a-InGaZnO₄ model prepared by cooling at 270 K/ps, O atom (bonded to 3 In; 3.19 Å from the defect) at an O vacancy holding one H (charge -1; as H on metal; the missing O was bonded to 2 In and 1 Ga; nearest metals Zn at 1.7 Å, In at 2.0 Å, In at 2.5 Å, Zn at 3.0 Å and Ga at 3.5 Å) by LAK on r2SCAN geometries (remark: such values missed their lab check; a learned potential made the glass; it may ionize in a larger cell; metals trap two of the electrons, and in HSE06 such forms are almost never as stable as charge +1) -> C_Q(¹⁷O) 3.35 MHz